Simulation summary

r²SCAN predicts that CsBaMnCrN<sub>4</sub> (Pbcm) has a shear modulus G of 24 GPa and a modulus of elasticity in tension of 62 GPa.
r²SCAN gives a dilute O impurity in TaNbC (P3m1) an E<sub>sol</sub>(O_C) of -3.49 eV, a C-site substitutional solution enthalpy of O at solute saturation of 0.95 eV and a change in supercell volume on replacing one carbon atom with oxygen of -1.6 Å3.